Computed values

Crystal, System, Functional, Remark, ⁵⁹Co nuclear quadrupole coupling constant [MHz]
zinc-blende SiGe, "Co-for-Si substitution, an ordered alloy, charge -1, spin 1, about Cs symmetry, nucleus: Co with 4 Ge at 2.36 to 2.41 Å, part of the defect and with the most spin", DD-PBE0 on HSE06 geometries, not checked against measurements, 49.7